Computed values

| Crystal | Symmetry | Functional | Calculated band gap Eg [eV] | expt. |
|---|---|---|---|---|
| As2Te3 | Cmc2_1 | r2SCAN+D4 | 1.2 | As2Te3 (amorphous): optical gap 0.83 eV (298 K, Tauc gap) |
| YFeAsO6 | P-1 | r2SCAN+U+rVV10 | 1.7 | - |